First-principles data

[r2SCAN+D3(BJ)] monoclinic ordered Zr0.5Ti0.5SnSe4 (P2, #3): mean bond length at the Sn site for 6-fold coordination = 2.711 Å, mean bond length at the Ti site for 6-fold coordination = 2.589 Å
[r²SCAN] monoclinic HgSn4Se5 (C2/m, #12): mean bond length at the Sn site for 6-fold coordination = 2.992 Å
[r²SCAN] orthorhombic Sn2GaPd3Sr3 (Amm2, #38): mean bond length at the Sn site for 6-fold coordination = 2.953 Å
[r²SCAN] monoclinic PbSn4Se5S (C2/m, #12): mean bond length at the Sn site for 6-fold coordination = 2.904 Å, mean bond length at the Pb site for 6-fold coordination = 2.996 Å
[r2SCAN+rVV10] monoclinic ordered ScSn0.5Ge0.5SbTe4 (Pm, #6): mean bond length at the Sn site for 6-fold coordination = 3.108 Å, mean bond length at the Ge site for 6-fold coordination = 3.037 Å
[r²SCAN] monoclinic SnGeSb3O10 (C2, #5): mean bond length at the Sn site for 6-fold coordination = 2.103 Å, mean bond length at the Ge site for 6-fold coordination = 1.972 Å
[r²SCAN] monoclinic Pb4SnSe5S (C2/m, #12): mean bond length at the Sn site for 6-fold coordination = 2.821 Å, mean bond length at the Pb site for 6-fold coordination = 3.043 Å
[r²SCAN] orthorhombic PbSn3Se2Te2 (Imm2, #44): mean bond length at the Sn site for 6-fold coordination = 3.131 Å